DFT results

Calculations on Ru self-diffusion along the coincidence interface of Ru(0001) with β-Si3N4(0001) (coincidence-site match of 25:3 surface cells, θ = 30°, Si$_3$N$_4$ strain 2.6%, 2.6%) with r2SCAN meta-GGA (remark: this method missed its lab check; an idealized interface) yield a migration barrier of the Ru self-interstitial (along [2-1-10]) of 2.25 eV and a migration barrier of the Ru self-interstitial (along [01-10]) of 2.25 eV.